Relaxed structures from a DFT study of an adlayer of dmap on Al-terminated NiAl(100)

They can include metastable forms and reference structures, such as a clean host or a free molecule. Learned potentials proposed many of the starting structures, and made any amorphous part.

A slab (Al72C40H96N8Ni54O8), relaxed in rev-vdW-DF2 with the first 72 atoms held:
278
Lattice="12.2214 0 0 0 12.2214 0 0 0 30" pbc="T T F"
Al 2.037 0 6
Al 6.111 0 6
Al 10.184 0 6
Al 0 2.037 6
Al 4.074 2.037 6
Al 8.148 2.037 6
Al 2.037 4.074 6
Al 6.111 4.074 6
Al 10.184 4.074 6
Al 0 6.111 6
Al 4.074 6.111 6
Al 8.148 6.111 6
Al 2.037 8.148 6
Al 6.111 8.148 6
Al 10.184 8.148 6
Al 0 10.184 6
Al 4.074 10.184 6
Al 8.148 10.184 6
Ni 0 0 7.44
Ni 4.074 0 7.44
Ni 8.148 0 7.44
Ni 2.037 2.037 7.44
Ni 6.111 2.037 7.44
Ni 10.184 2.037 7.44
Ni 0 4.074 7.44
Ni 4.074 4.074 7.44
Ni 8.148 4.074 7.44
Ni 2.037 6.111 7.44
Ni 6.111 6.111 7.44
Ni 10.184 6.111 7.44
Ni 0 8.148 7.44
Ni 4.074 8.148 7.44
Ni 8.148 8.148 7.44
Ni 2.037 10.184 7.44
Ni 6.111 10.184 7.44
Ni 10.184 10.184 7.44
Al 2.037 0 8.881
Al 6.111 0 8.881
Al 10.184 0 8.881
Al 0 2.037 8.881
Al 4.074 2.037 8.881
Al 8.148 2.037 8.881
Al 2.037 4.074 8.881
Al 6.111 4.074 8.881
Al 10.184 4.074 8.881
Al 0 6.111 8.881
Al 4.074 6.111 8.881
Al 8.148 6.111 8.881
Al 2.037 8.148 8.881
Al 6.111 8.148 8.881
Al 10.184 8.148 8.881
Al 0 10.184 8.881
Al 4.074 10.184 8.881
Al 8.148 10.184 8.881
Ni 0 0 10.321
Ni 4.074 0 10.321
Ni 8.148 0 10.321
Ni 2.037 2.037 10.321
Ni 6.111 2.037 10.321
Ni 10.184 2.037 10.321
Ni 0 4.074 10.321
Ni 4.074 4.074 10.321
Ni 8.148 4.074 10.321
Ni 2.037 6.111 10.321
Ni 6.111 6.111 10.321
Ni 10.184 6.111 10.321
Ni 0 8.148 10.321
Ni 4.074 8.148 10.321
Ni 8.148 8.148 10.321
Ni 2.037 10.184 10.321
Ni 6.111 10.184 10.321
Ni 10.184 10.184 10.321
Al 8.139 2.031 11.718
Al 6.109 4.06 11.73
Al 10.221 4.108 11.737
Al 4.04 6.106 11.715
Al 6.118 8.165 11.719
Al 0.024 2.011 11.765
Al 4.064 2.023 11.811
Al 2.038 4.048 11.776
Al 8.166 6.131 11.755
Al 12.202 6.107 11.766
Al 1.968 8.157 11.786
Al 10.165 8.187 11.818
Al 4.06 10.215 11.753
Al 8.192 10.193 11.797
Al 12.197 10.167 11.788
Al 2.076 12.219 11.805
Al 6.1 12.214 11.778
Al 10.223 12.18 11.776
Ni 6.066 6.173 13.042
Ni 8.191 4.005 13.142
Ni 3.988 8.118 13.141
Ni 0.094 0.007 13.221
Ni 8.214 0.101 13.222
Ni 10.143 2.033 13.153
Ni 4.081 4.107 13.225
Ni 6.172 10.125 13.155
Ni 6.179 2.036 13.289
Ni 0.087 3.92 13.283
Ni 2.079 6.127 13.305
Ni 10.077 6.291 13.348
Ni 2.039 10.186 13.332
Ni 3.99 0.074 13.45
Ni 8.116 8.175 13.422
Ni 12.132 8.151 13.369
Ni 2.027 1.925 13.496
Ni 10.106 10.059 13.553
Al 10.211 4.127 14.429
Al 12.177 6.055 14.419
Al 6.148 4.156 14.478
Al 8.018 6.018 14.519
Al 4.141 10.148 14.458
Al 12.219 10.207 14.53
Al 6.152 12.172 14.542
Al 10.245 0.022 14.582
Al 2.081 4.067 14.587
Al 4.177 6.154 14.591
Al 5.993 8.09 14.562
Al 12.106 1.936 14.663
Al 4.178 2.123 14.655
Al 2.025 8.136 14.704
Al 8.06 10.284 14.672
Al 8.156 2.136 14.765
Al 2.066 12.119 15.024
Al 10.019 8.083 15.059
O 11.095 0.991 16.012
O 5.212 7.048 15.996
O 7.148 11.316 15.965
O 4.451 2.776 16.289
O 8.232 2.216 16.545
O 2.361 8.02 16.46
H 12.098 3.872 16.601
N 1.974 4.156 16.625
H 0.422 5.557 16.573
H 6.804 9.007 16.647
H 2.689 6.153 16.728
H 5.014 0.359 16.807
H 1.684 2.093 16.807
H 8.464 4.937 16.796
O 9.796 8.192 16.84
H 3.922 4.843 16.857
O 1.982 12.187 16.857
C 0.623 4.566 17.004
H 7.491 7.427 16.988
H 11.733 8.824 17.021
H 0.923 9.92 16.965
H 10.427 10.886 16.959
H 4.174 11.072 17.003
C 2.911 5.16 17.134
H 6.492 1.228 17.196
H 3.119 9.683 17.201
C 2.237 2.885 17.325
H 10.816 5.845 17.262
C 6.668 11.33 17.327
C 10.74 0.766 17.414
C 3.704 2.486 17.447
C 5.414 7.518 17.364
C 6.767 8.164 17.352
C 5.882 0.371 17.479
H 9.694 1.079 17.486
H 3.646 1.4 17.537
H 6.731 3.297 17.498
H 0.897 6.993 17.458
C 1.442 7.941 17.542
C 0.458 9.083 17.505
H 6.007 10.464 17.469
C 7.802 3.044 17.631
H 4.603 8.228 17.583
H 12.021 11.336 17.625
H 9.684 4.033 17.74
C 8.62 4.305 17.688
C 3.51 10.57 17.71
C 10.95 11.526 17.689
H 11.5 2.67 17.899
H 6.119 5.604 18.019
H 8.52 12.071 18.011
H 0.536 4.636 18.097
H 8.741 6.966 18.121
C 9.72 7.467 18.075
H 8.404 10.309 18.055
C 2.402 11.536 18.071
H 0.422 1.328 18.177
H 2.819 5.185 18.231
C 10.77 6.396 18.208
C 11.598 1.656 18.302
H 1.821 2.985 18.341
H 7.071 8.509 18.344
C 7.854 11.244 18.269
C 5.433 6.383 18.395
H 5.53 0.468 18.511
H 4.435 5.941 18.483
H 11.73 6.834 18.478
H 0.216 9.415 18.523
H 1.542 10.988 18.493
H 4.731 4.054 18.564
H 8.355 4.898 18.575
H 4.117 10.258 18.569
C 4.388 3.029 18.695
H 10.584 11.232 18.677
H 7.491 1.313 18.913
H 5.274 2.437 18.925
H 2.988 7.188 18.86
C 2.161 7.908 18.905
C 8.007 2.27 18.965
H 10.506 5.699 19.014
H 2.176 1.186 19.129
H 9.085 2.064 19.052
H 2.604 8.891 19.086
H 10.649 9.107 19.117
C 2.79 0.284 19.236
H 3.847 0.588 19.174
C 9.806 8.427 19.282
H 8.89 9.038 19.318
H 3.722 3.002 19.572
H 1.101 5.577 19.559
H 5.789 10.183 19.608
N 11.227 1.753 19.723
H 11.377 3.854 19.741
N 5.894 6.772 19.738
N 7.475 11.405 19.676
H 4.752 8.548 19.759
N 1.253 7.62 20.022
H 6.578 4.8 20.131
H 9.096 0.403 20.215
N 7.557 2.946 20.193
H 0.672 3.036 20.208
H 8.627 6.234 20.199
H 7.224 9.342 20.243
C 6.693 10.313 20.209
C 11.782 2.982 20.274
H 11.086 11.934 20.289
H 9.316 4.084 20.422
C 1.216 6.229 20.431
C 5.007 7.708 20.41
H 0.488 0.363 20.457
C 11.642 0.615 20.546
H 6.031 1.5 20.472
H 3.538 10.166 20.45
C 8.603 11.701 20.538
C 5.969 5.592 20.589
N 10.042 7.754 20.566
H 9.353 10.891 20.562
N 2.542 12.026 20.612
H 4.064 7.221 20.733
H 4.954 5.171 20.791
H 1.316 9.534 20.907
C 8.628 3.476 21.018
H 2.137 5.906 20.974
C 8.93 6.925 20.992
C 6.647 2.195 21.051
H 0.346 6.063 21.087
C 3.536 11.067 21.068
H 4.552 11.512 21.059
H 1.919 1.732 21.248
C 1.446 8.476 21.181
H 6.39 10.553 21.24
H 11.511 3.075 21.337
H 8.033 7.525 21.263
H 5.502 8.097 21.315
H 11.11 9.412 21.308
C 2.625 0.942 21.533
H 9.214 2.67 21.513
H 11.42 0.844 21.601
H 3.646 1.384 21.559
H 5.98 2.889 21.595
H 6.403 5.872 21.562
C 10.343 8.696 21.632
H 8.243 11.844 21.57
H 2.445 8.357 21.655
H 7.188 1.594 21.813
H 8.203 4.115 21.808
H 9.229 6.339 21.876
H 0.696 8.221 21.942
H 9.449 9.268 21.967
H 3.304 10.761 22.1
H 10.722 8.147 22.511
H 2.374 0.606 22.551

A slab (Al72C40H96N8Ni54O8), relaxed in rev-vdW-DF2 with the first 72 atoms held:
278
Lattice="12.2214 0 0 0 12.2214 0 0 0 30" pbc="T T F"
Al 2.037 0 6
Al 6.111 0 6
Al 10.184 0 6
Al 0 2.037 6
Al 4.074 2.037 6
Al 8.148 2.037 6
Al 2.037 4.074 6
Al 6.111 4.074 6
Al 10.184 4.074 6
Al 0 6.111 6
Al 4.074 6.111 6
Al 8.148 6.111 6
Al 2.037 8.148 6
Al 6.111 8.148 6
Al 10.184 8.148 6
Al 0 10.184 6
Al 4.074 10.184 6
Al 8.148 10.184 6
Ni 0 0 7.44
Ni 4.074 0 7.44
Ni 8.148 0 7.44
Ni 2.037 2.037 7.44
Ni 6.111 2.037 7.44
Ni 10.184 2.037 7.44
Ni 0 4.074 7.44
Ni 4.074 4.074 7.44
Ni 8.148 4.074 7.44
Ni 2.037 6.111 7.44
Ni 6.111 6.111 7.44
Ni 10.184 6.111 7.44
Ni 0 8.148 7.44
Ni 4.074 8.148 7.44
Ni 8.148 8.148 7.44
Ni 2.037 10.184 7.44
Ni 6.111 10.184 7.44
Ni 10.184 10.184 7.44
Al 2.037 0 8.881
Al 6.111 0 8.881
Al 10.184 0 8.881
Al 0 2.037 8.881
Al 4.074 2.037 8.881
Al 8.148 2.037 8.881
Al 2.037 4.074 8.881
Al 6.111 4.074 8.881
Al 10.184 4.074 8.881
Al 0 6.111 8.881
Al 4.074 6.111 8.881
Al 8.148 6.111 8.881
Al 2.037 8.148 8.881
Al 6.111 8.148 8.881
Al 10.184 8.148 8.881
Al 0 10.184 8.881
Al 4.074 10.184 8.881
Al 8.148 10.184 8.881
Ni 0 0 10.321
Ni 4.074 0 10.321
Ni 8.148 0 10.321
Ni 2.037 2.037 10.321
Ni 6.111 2.037 10.321
Ni 10.184 2.037 10.321
Ni 0 4.074 10.321
Ni 4.074 4.074 10.321
Ni 8.148 4.074 10.321
Ni 2.037 6.111 10.321
Ni 6.111 6.111 10.321
Ni 10.184 6.111 10.321
Ni 0 8.148 10.321
Ni 4.074 8.148 10.321
Ni 8.148 8.148 10.321
Ni 2.037 10.184 10.321
Ni 6.111 10.184 10.321
Ni 10.184 10.184 10.321
Al 1.999 0.015 11.722
Al 6.145 0.018 11.695
Al 4.066 2.067 11.688
Al 4.075 10.132 11.73
Al 12.18 10.162 11.74
Al 12.198 2.029 11.809
Al 8.208 2.051 11.776
Al 2.075 4.058 11.809
Al 6.111 4.137 11.761
Al 10.209 4.062 11.75
Al 0.015 6.055 11.791
Al 4.077 6.106 11.805
Al 8.139 6.172 11.794
Al 2.025 8.099 11.751
Al 6.096 8.14 11.767
Al 10.178 8.151 11.759
Al 8.127 10.21 11.78
Al 10.187 12.22 11.784
Ni 6.201 2.135 13.112
Ni 2.025 10.209 13.092
Ni 4.045 12.165 13.065
Ni 8.159 4.212 13.2
Ni 6.091 10.266 13.238
Ni 1.968 1.952 13.334
Ni 0.101 4.046 13.326
Ni 10.175 6.107 13.329
Ni 12.208 7.946 13.279
Ni 4.033 8.045 13.304
Ni 8.096 8.227 13.307
Ni 10.063 10.264 13.276
Ni 12.21 12.188 13.343
Ni 8.227 0.01 13.419
Ni 10.191 1.862 13.408
Ni 4.159 4.207 13.396
Ni 2.073 6.046 13.408
Ni 6.118 6.126 13.441
Al 4.13 2.023 14.285
Al 6.068 0.121 14.365
Al 10.194 4.018 14.434
Al 12.198 10.07 14.431
Al 2.002 8.193 14.477
Al 6.042 8.241 14.5
Al 10.178 8.214 14.48
Al 8.119 2.131 14.627
Al 4.016 10.198 14.555
Al 2.127 12.109 14.562
Al 12.19 2.019 14.725
Al 2.149 3.965 14.674
Al 6.232 4.036 14.654
Al 0.005 6.003 14.798
Al 8.171 6.272 14.823
Al 7.988 10.227 14.801
Al 4.064 6.133 14.906
Al 10.269 12.068 14.887
O 3.246 11.267 16
O 7.135 3.036 16.079
H 4.012 1.553 16.305
H 0.904 10.124 16.416
H 5.322 12.074 16.39
H 1.814 1.35 16.544
O 11.796 2.114 16.457
O 10.761 11.341 16.472
O 12.02 5.907 16.559
O 8.076 6.457 16.592
O 7.632 10.218 16.552
H 6.982 0.528 16.709
H 4.846 3.129 16.681
H 9.474 4.561 16.732
O 3.806 6.216 16.673
H 6.203 7.614 16.701
H 9.653 8.789 16.742
H 9.588 2.766 16.794
H 1.682 7.973 16.794
C 4.083 2.413 17.006
H 10.55 7.222 17.023
H 4.714 8.568 17.09
H 0.851 11.78 17.076
C 6.175 12.12 17.101
H 8.756 0.677 17.165
N 2.803 3.063 17.162
C 1.259 10.774 17.233
C 9.158 3.652 17.274
H 0.47 3.755 17.283
H 3.09 9.69 17.332
C 2.747 10.739 17.273
C 1.78 2.053 17.391
C 7.651 3.57 17.358
C 9.82 7.936 17.43
H 0.062 8.376 17.437
H 5.768 10.076 17.416
C 6.656 10.726 17.447
C 0.391 2.665 17.464
H 7.233 4.582 17.454
C 5.421 7.811 17.457
H 1.593 5.767 17.555
C 0.631 6.295 17.643
C 0.956 7.769 17.607
H 10.342 1.274 17.664
C 8.513 7.232 17.707
C 4.639 6.567 17.764
H 9.357 10.638 17.775
C 10.143 11.401 17.765
C 9.56 0.554 17.904
H 7.765 8.013 17.902
H 5.772 0.385 17.998
H 4.406 1.955 17.957
H 5.355 5.741 17.973
H 3.512 0.325 18.084
H 0.833 10.367 18.142
H 3.765 4.555 18.247
H 1.992 1.477 18.306
H 6.018 2.633 18.28
H 9.618 3.718 18.264
H 7.478 1.671 18.407
C 2.934 3.868 18.375
H 5.919 8.175 18.363
H 10.228 8.371 18.355
C 7.085 2.692 18.486
H 1.445 8.077 18.538
C 3.319 11.542 18.461
H 2.021 4.423 18.582
H 9.316 5.519 18.696
H 4.297 11.148 18.762
H 9.163 0.753 18.903
C 12.079 2.403 18.867
H 11.928 4.834 18.934
C 8.588 6.297 18.935
H 11.398 10.044 18.893
C 7.239 10.686 18.88
H 12.063 1.325 19.046
H 11.076 2.808 19.036
C 12.157 5.907 18.971
H 11.192 6.433 19.025
C 3.816 6.864 19.045
H 3.447 7.9 18.958
H 7.732 9.703 18.98
C 11.049 11.084 18.983
H 8.037 11.423 18.951
H 11.942 11.726 19.003
H 7.602 5.802 19.058
H 2.915 6.236 19.121
H 3.141 3.211 19.244
H 4.863 9.527 19.531
H 0.537 2.838 19.611
H 1.988 9.633 19.647
N 2.404 11.709 19.601
H 5.596 4.984 19.847
N 7.181 3.16 19.883
N 6.329 10.993 19.989
H 3.118 1.421 20.055
H 9.294 3.17 20.051
H 0.145 8.217 20.145
H 5.11 2.911 20.229
N 0.733 6.201 20.18
N 9.022 6.88 20.213
H 7.816 8.593 20.222
N 4.612 6.802 20.277
C 2.035 10.497 20.321
N 10.316 11.208 20.265
C 5.432 9.918 20.381
H 10.658 1.056 20.544
C 8.413 2.745 20.541
H 10.102 9.116 20.477
C 2.887 0.473 20.558
H 6.072 1.45 20.56
H 8.524 1.645 20.555
C 6.069 2.556 20.626
C 4.992 5.451 20.632
H 1.421 4.266 20.689
H 10.089 5.138 20.739
C 7.988 7.699 20.821
H 5.952 9.067 20.849
H 1.045 10.622 20.786
H 4.105 4.812 20.852
H 7.024 7.159 20.915
C 0.288 7.405 20.867
H 7.829 12.126 20.952
H 3.805 0.146 21.095
C 10.746 0.109 21.084
C 0.848 5.098 21.121
H 3.483 8.355 21.146
C 10.365 9.999 21.072
H 2.744 10.25 21.133
H 4.721 10.314 21.12
C 9.338 5.819 21.16
C 7.052 11.395 21.194
H 2.103 0.667 21.308
H 11.802 0.01 21.43
H 8.439 5.228 21.43
H 11.547 7.273 21.399
C 3.908 7.382 21.412
H 12.091 4.7 21.469
H 5.617 5.47 21.54
H 11.369 9.829 21.524
H 8.41 3.091 21.585
H 1.047 7.726 21.599
H 6.129 2.845 21.687
H 7.542 10.536 21.698
H 3.081 6.734 21.768
H 8.311 8.027 21.821
H 9.649 10.084 21.904
H 6.346 11.842 21.914
H 10.111 0.167 21.983
H 1.396 5.441 22.012
H 9.747 6.257 22.085
H 4.611 7.521 22.25

A slab (Al72C40H96N8Ni54O8), relaxed in rev-vdW-DF2 with the first 72 atoms held:
278
Lattice="12.2214 0 0 0 12.2214 0 0 0 30" pbc="T T F"
Al 2.037 0 6
Al 6.111 0 6
Al 10.184 0 6
Al 0 2.037 6
Al 4.074 2.037 6
Al 8.148 2.037 6
Al 2.037 4.074 6
Al 6.111 4.074 6
Al 10.184 4.074 6
Al 0 6.111 6
Al 4.074 6.111 6
Al 8.148 6.111 6
Al 2.037 8.148 6
Al 6.111 8.148 6
Al 10.184 8.148 6
Al 0 10.184 6
Al 4.074 10.184 6
Al 8.148 10.184 6
Ni 0 0 7.44
Ni 4.074 0 7.44
Ni 8.148 0 7.44
Ni 2.037 2.037 7.44
Ni 6.111 2.037 7.44
Ni 10.184 2.037 7.44
Ni 0 4.074 7.44
Ni 4.074 4.074 7.44
Ni 8.148 4.074 7.44
Ni 2.037 6.111 7.44
Ni 6.111 6.111 7.44
Ni 10.184 6.111 7.44
Ni 0 8.148 7.44
Ni 4.074 8.148 7.44
Ni 8.148 8.148 7.44
Ni 2.037 10.184 7.44
Ni 6.111 10.184 7.44
Ni 10.184 10.184 7.44
Al 2.037 0 8.881
Al 6.111 0 8.881
Al 10.184 0 8.881
Al 0 2.037 8.881
Al 4.074 2.037 8.881
Al 8.148 2.037 8.881
Al 2.037 4.074 8.881
Al 6.111 4.074 8.881
Al 10.184 4.074 8.881
Al 0 6.111 8.881
Al 4.074 6.111 8.881
Al 8.148 6.111 8.881
Al 2.037 8.148 8.881
Al 6.111 8.148 8.881
Al 10.184 8.148 8.881
Al 0 10.184 8.881
Al 4.074 10.184 8.881
Al 8.148 10.184 8.881
Ni 0 0 10.321
Ni 4.074 0 10.321
Ni 8.148 0 10.321
Ni 2.037 2.037 10.321
Ni 6.111 2.037 10.321
Ni 10.184 2.037 10.321
Ni 0 4.074 10.321
Ni 4.074 4.074 10.321
Ni 8.148 4.074 10.321
Ni 2.037 6.111 10.321
Ni 6.111 6.111 10.321
Ni 10.184 6.111 10.321
Ni 0 8.148 10.321
Ni 4.074 8.148 10.321
Ni 8.148 8.148 10.321
Ni 2.037 10.184 10.321
Ni 6.111 10.184 10.321
Ni 10.184 10.184 10.321
Al 1.987 0.015 11.715
Al 4.068 2.062 11.677
Al 8.18 2.061 11.741
Al 2.048 8.113 11.73
Al 4.068 10.134 11.734
Al 12.161 10.173 11.731
Al 6.124 12.217 11.691
Al 12.203 2.054 11.762
Al 2.097 4.08 11.785
Al 6.141 4.133 11.777
Al 10.213 4.081 11.788
Al 0.005 6.091 11.759
Al 4.1 6.111 11.808
Al 8.162 6.136 11.826
Al 6.12 8.128 11.779
Al 10.161 8.155 11.79
Al 8.124 10.172 11.807
Al 10.169 12.206 11.774
Ni 6.193 2.099 13.081
Ni 1.994 10.221 13.112
Ni 3.988 12.159 13.093
Ni 10.141 1.978 13.244
Ni 0.12 4.151 13.218
Ni 0.025 8.018 13.173
Ni 8.166 0.028 13.341
Ni 1.994 1.987 13.282
Ni 8.226 4.15 13.318
Ni 4.049 8.07 13.302
Ni 6.04 10.235 13.257
Ni 12.164 12.217 13.296
Ni 4.176 4.197 13.383
Ni 2.099 6.085 13.409
Ni 6.175 6.083 13.445
Ni 10.2 6.072 13.414
Ni 8.142 8.12 13.391
Ni 10.009 10.323 13.385
Al 4.133 2.012 14.269
Al 6.035 0.092 14.351
Al 12.154 10.102 14.398
Al 12.179 2.057 14.528
Al 2.008 8.223 14.458
Al 6.066 8.209 14.498
Al 10.227 8.216 14.524
Al 8.087 2.091 14.628
Al 2.16 3.991 14.642
Al 10.327 3.978 14.624
Al 3.952 10.221 14.585
Al 2.038 12.144 14.568
Al 6.21 3.981 14.68
Al 10.19 0.048 14.833
Al 0.021 6.157 14.769
Al 8 10.23 14.762
Al 4.127 6.126 14.871
Al 8.196 6.117 14.919
O 11.434 2.993 16.005
O 6.926 2.837 16.098
O 3.039 11.416 16.092
H 5.26 11.903 16.192
H 3.459 1.265 16.315
H 4.553 2.733 16.434
O 10.671 0.203 16.537
H 0.656 4.37 16.495
O 11.914 6.447 16.518
H 0.622 10.38 16.476
O 7.79 10.449 16.514
H 1.141 1.593 16.559
O 3.906 6.191 16.643
H 0.88 8.622 16.632
H 6.771 0.586 16.708
O 8.028 5.855 16.68
H 2.349 7.536 16.732
H 6.116 7.819 16.702
C 3.686 2.195 16.86
N 2.556 3.11 16.913
H 9.164 2.077 17.032
C 0.149 3.493 16.964
H 9.319 3.865 17.016
H 8.614 8.529 17.048
C 6.029 12.049 16.982
H 10.011 7.396 17.148
H 4.554 8.609 17.112
H 10.418 10.009 17.063
C 1.26 2.47 17.218
C 1.452 7.92 17.25
H 5.909 9.967 17.212
H 0.604 11.979 17.209
C 6.683 10.737 17.337
C 1.009 10.968 17.324
C 2.5 10.961 17.379
C 8.842 3.016 17.517
C 7.35 3.154 17.471
C 5.328 7.915 17.477
H 2.896 9.943 17.524
H 7.04 4.191 17.647
C 0.511 6.805 17.619
C 9.104 7.758 17.655
H 5.439 0.194 17.826
C 4.665 6.598 17.766
C 10.179 12.03 17.807
H 9.113 0.093 17.861
H 3.991 1.891 17.869
H 3.926 4.317 17.948
H 2.269 4.918 17.94
H 1.098 5.931 17.933
C 8.168 6.608 17.883
C 2.877 4.023 18.015
H 11.077 4.852 17.971
H 5.435 5.83 17.998
C 10.31 10.529 18.024
H 7.184 7.013 18.147
H 2.792 0.661 18.239
H 5.699 2.007 18.167
C 11.716 4.002 18.22
H 1.786 8.446 18.15
H 0.598 10.534 18.234
H 1.236 2.099 18.26
H 5.8 8.323 18.375
H 10.94 1.629 18.547
C 6.689 2.261 18.532
H 9.431 10.123 18.512
H 7.254 1.316 18.647
H 9.194 2.97 18.552
H 9.407 8.204 18.606
H 11.491 8.243 18.596
C 2.915 11.856 18.576
H 11.126 3.236 18.718
H 11.17 10.283 18.655
C 11.892 7.249 18.828
C 7.18 10.729 18.798
H 3.98 11.721 18.841
C 10.899 0.604 18.913
H 0.262 4.328 18.929
H 9.386 5.086 18.865
H 7.99 11.463 18.862
H 11.945 0.252 19.035
H 2.697 3.522 18.987
H 11.025 6.585 18.971
H 3.4 7.852 19.004
H 7.624 9.73 18.977
C 8.538 5.736 19.11
H 2.938 6.163 19.082
C 3.809 6.834 19.051
H 7.668 5.088 19.34
H 4.615 9.838 19.328
N 2.029 11.773 19.745
N 6.481 2.881 19.845
H 1.861 9.652 19.784
H 4.413 2.502 19.936
H 5.412 4.842 19.88
H 7.688 8.155 19.945
N 6.247 11.075 19.869
H 1.403 5.496 20.147
N 0.426 7.378 20.085
N 10.221 0.628 20.226
H 2.227 1.602 20.207
C 5.304 10.014 20.165
H 8.477 3.348 20.321
N 8.939 6.506 20.302
N 4.588 6.752 20.286
H 5.8 9.055 20.408
C 5.329 2.26 20.494
H 10.562 2.692 20.529
C 1.967 10.512 20.46
H 9.93 10.764 20.485
H 5.416 1.158 20.551
H 11.694 9.192 20.55
C 2.294 0.617 20.695
C 7.633 2.785 20.727
C 4.873 5.384 20.665
C 0.687 6.095 20.725
C 7.96 7.475 20.757
H 7.972 1.744 20.877
H 3.939 4.825 20.915
H 11.987 5.494 20.868
H 7.773 12.095 20.898
C 10.729 1.732 21.032
C 11.894 8.22 21.015
H 4.713 10.315 21.039
C 10.388 11.62 20.992
H 9.99 4.863 21.101
H 7.022 7.01 21.129
H 3.515 8.376 21.104
H 2.843 10.339 21.113
H 1.087 10.527 21.118
C 7.002 11.341 21.092
H 3.295 0.533 21.172
H 11.819 1.645 21.241
H 11.459 11.388 21.179
H 10.917 7.778 21.291
C 9.286 5.645 21.419
C 3.945 7.418 21.412
H 1.54 0.583 21.497
H 5.213 2.662 21.512
H 7.502 10.426 21.482
H 5.513 5.37 21.562
H 8.397 8.078 21.572
H 7.379 3.224 21.703
H 1.133 6.267 21.715
H 8.4 5.152 21.873
H 3.129 6.809 21.852
H 0.264 8.383 21.93
H 6.324 11.713 21.877
H 10.201 1.76 21.998
H 9.895 11.734 21.971
H 9.771 6.241 22.21
H 4.689 7.601 22.206
